Computed values

DFT-HSE06 run on diamond cubic Si (space group Fd-3m, #227), Fe–B defect pair (Fe(i)–B(Si)), charge 0, spin 3/2, about C3v symmetry, nucleus: Si with 4 Si at 2.36 to 2.39 Å and 1 Fe at 2.81 Å, 2.81 Å from the atom with the most spin, mean of 3 alike finished: net spin on the atom (in its Voronoi cell) = -0.017 electrons, net s spin on the atom (in its PAW sphere) = 0.002 electrons, net p spin on the atom (in its PAW sphere) = -0.010 electrons, net d spin on the atom (in its PAW sphere) = 0.002 electrons
r2SCAN on HSE06 geometries run on 4H-SiC (space group P63mc), F on C's site next to a vacancy of Si, 4H polytype, charge -2, spin 1/2, on the hexagonal site of Si and the quasi-cubic site of C, about C1 symmetry, nucleus: C with 3 Si at 1.79 to 1.80 Å, 3.38 Å from the atom with the most spin finished: net spin on the atom (in its Voronoi cell) = 0.057 electrons
DD-PBE0 on HSE06 geometries run on monoclinic HfO2 (space group P21/c, #14), Fe interstitial, charge +3, spin 3/2, about Ci symmetry, nucleus: Hf with 7 O at 2.04 to 2.29 Å, 3.8 Å from the atom with the most spin, mean of 2 alike finished: net spin on the atom (in its Voronoi cell) = 0.002 electrons
DFT-HSE06 run on β-Si3N4, Si-site Zn, charge 0, spin 1, about Cs symmetry, nucleus: Zn with 4 N at 1.89 to 1.99 Å, part of the defect, 1.95 Å from the atom with the most spin finished: net spin on the atom (in its Voronoi cell) = 0.024 electrons, net s spin on the atom (in its PAW sphere) = -0.009 electrons, net p spin on the atom (in its PAW sphere) = -0.011 electrons, net d spin on the atom (in its PAW sphere) = 0.044 electrons